Computed values

Q: What does PBEsol ΔSCF on r²SCAN+rVV10 geometries give for a surface Al atom (bonded to 3 O and F, and to Cl of the adsorbate; 3.0 Å below the adsorbate-free surface's top heavy atom) beside reacted HfCl4 (split into Cl3Hf (on F and O) and Cl (on Al)) on F/a-Al₂O₃ at 7.2 F atoms nm⁻² (coverage 0.90 per nm²) (remark: its lab check passed, but had no case like this; one small patch, and a learned potential made the glass; the surface is metastable, as it has a lower form; its calibration, in a metal, may not carry over; other products may be lower)?
A: The EB(Al 2p3/2) (adsorbate-free surface E_vac = 0, calibrated to one experimental line) is 80.76 eV.